Formula; Space group; Case; Theory; Remark; Highest Γ-point phonon frequency [cm⁻¹]
PtAsO2F6; Cmmm; -; r2SCAN+D3(BJ); without LO-TO splitting; 1051
K2NaLuF6; I4/m; on the lattice of Rb2NaLuF6; r2SCAN; without LO-TO splitting; 490
AgCd2GaTe4; I-42m, #121; -; r2SCAN; without LO-TO splitting; 194
ZnHOF; R3m, #160; starting from the monoclinic Cm structure; r2SCAN; without LO-TO splitting; 3468